Formula	Symmetry	System	Functional	Remark	Phonon frequency (below which 50% of the heat is carried) [THz]	Phonon mean free path (below which 50% of the heat is carried) [nm]
4H-SiC	P63mc	Fe on Si's site, 4H polytype, hexagonal (h) Si site, charge +2, 2 unpaired electrons, no free-carrier scattering, 1e20 defects/cm³, 300 K, relaxation-time approximation	PBEsol (partly with r²SCAN force constants) + T-matrix and Boltzmann transport	the same calculation in r2SCAN missed its lab check on dopants that give free carriers; the defect's scattering is probably a little low; leaves out scattering by the defect's spin or reorientation; from a small supercell, whose images affect the defect strongly; sensitive to a small gap between the defect's levels	3.2	1200